DFT results

Compound	Space group	System	Method	Remark	Hole eff. mass (directional harmonic avg.) [m0]
C6H10Cl4N4Pt	P-1	at 1.5 GPa	rVV10	doubtful	3.086
Cd3Be5S4Se4	P3m1	-	rVV10	-	0.351